DFT results

When SnV3S5Te3 (P3m1) is calculated with HSE06+D3(BJ), the net magnetization is 0.26 μ_B/atom.
When karelianite (vanadium sesquioxide) is calculated with LAK, the net magnetization is 0.80 μ_B/atom.
When Rh8Co (I4/mmm, No. 139) (under 8 GPa) is calculated with LDA (VWN), the net magnetization is 0.08 μ_B/atom.
We ran DFT (PBEsol) on RuNi2Pt2Pd (P4/mmm, No. 123) (biaxial ε_∥ = -1%, (001) plane) and found that its net magnetization is 0.23 μ_B/atom.
When MoFe7 (P-6m2) is calculated with DFT (PBEsol) (remark: doubtful), the net magnetization is 0.11 μ_B/atom.
We ran HSE06 hybrid DFT on Ba2UMnS6 (Fm-3m, No. 225) and found that its net magnetization is 0.50 μ_B/atom.
We ran r2SCAN meta-GGA on MnAuZn6 (P4/mmm, No. 123) (↑↓↑↓ spin stacking of (001) planes) and found that its net magnetization is 0.00 μ_B/atom.
We ran rev-vdW-DF2 on MoMnSe4 (C2/m, No. 12) and found that its net magnetization is 0.31 μ_B/atom.
We ran DFT (PBEsol) on BaMnWO6 (P312, No. 149) and found that its net magnetization is 0.33 μ_B/atom.
We ran v2-sregTM on AlB2-type plutonium diboride (P6/mmm, No. 191) (+3% axial strain in the [0001] direction) (remark: not the ground state) and found that its net magnetization is 1.27 μ_B/atom.
When Na6CrS4 (P63mc, No. 186) (ferromagnetically ordered) is calculated with HSE06 hybrid DFT, the net magnetization is 0.36 μ_B/atom.
When Pd8Ni3Pt (P1, No. 1) (+1.6% axial strain in the [100] direction) is calculated with DFT (PBEsol), the net magnetization is 0.45 μ_B/atom.
When Pb2RuTaO6 (P4/mmm, No. 123) (under 10 GPa) is calculated with r2SCAN+SOC, the net magnetization is 0.10 μ_B/atom.
When Ti2Cr6C4AsP3 (Cm, No. 8) (in the Ti2V6C4AsP3 lattice) is calculated with DFT (PBEsol), the net magnetization is 0.22 μ_B/atom.
We ran vdW-DF2 on Ca2CoPdZn (Imm2, No. 44) and found that its net magnetization is 0.03 μ_B/atom.
We ran r2SCAN meta-GGA on Fe2Co2Cu5Au3 (Cm, No. 8) (biaxial ε_∥ = -0.5%, (001) plane) and found that its net magnetization is 0.83 μ_B/atom.
When Co4NiPt3 (Cm, No. 8) is calculated with r2SCAN meta-GGA, the net magnetization is 1.23 μ_B/atom.
We ran r2SCAN meta-GGA on antiperovskite Co3CuN and found that its net magnetization is 1.00 μ_B/atom.
When TiMnTe4 (P-3m1, No. 164) is calculated with rev-vdW-DF2, the net magnetization is 0.44 μ_B/atom.
We ran BEEF-vdW on CeMgPO (R-3m, No. 166) and found that its net magnetization is 0.25 μ_B/atom.
We ran rev-vdW-DF2+SOC on C10H10FeN4O10 (P-1, No. 2) (under 4.5 GPa) and found that its net magnetization is 0.11 μ_B/atom.
We ran DFT-LDA on TiReS3Se (R3m, No. 160) and found that its net magnetization is 0.00 μ_B/atom.
We ran rVV10 on Fe2Sb3 (R-3c, No. 167) and found that its net magnetization is 0.26 μ_B/atom.
We ran r2SCAN meta-GGA on CsErCdTe3 (Cmcm, No. 63) and found that its net magnetization is 0.50 μ_B/atom.